Simulation summary

| Crystal | Space group | System | Method | Remark | Result |
|---|---|---|---|---|---|
| As2OS2 | P1 | ultrathin sheet, thickness of 2 layers | rVV10 | - | hole effective mass m_h* harmonically averaged over directions 2.829 mₑ |
| Al4PAs2Sb | I-4 | - | mTASK | - | hole effective mass m_h* harmonically averaged over directions 0.314 mₑ |
| CsTiSeS2 | P-1 | - | GAM | - | hole effective mass m_h* harmonically averaged over directions 1.411 mₑ |
| Al2PBi | I-42d | - | WC | - | hole effective mass m_h* harmonically averaged over directions 0.195 mₑ |
| KCdFBr2 | P21/m | - | PBEsol+D3 | doubtful | hole effective mass m_h* harmonically averaged over directions 1.072 mₑ |
| AgBS2 | C2/c | - | PBEsol | - | hole effective mass m_h* harmonically averaged over directions 0.696 mₑ; G_VRH 16.27 GPa; aggregate Young's modulus Y (VRH) 41.96 GPa; ν_VRH 0.289; aggregate compressional wave velocity V_P 3.727 km s⁻¹ |
| Sb2SeS2 | - | sheet | LDA | - | hole effective mass m_h* harmonically averaged over directions 0.650 mₑ |
| Fr2AgAuCl6 | I4/mmm | - | r2SCAN | - | hole effective mass m_h* harmonically averaged over directions 0.431 mₑ |